SrMg2Zn3 (space group P6/mmm, hexagonal)
functional: r2SCAN meta-GGA
energy of formation: -0.2 eV per atom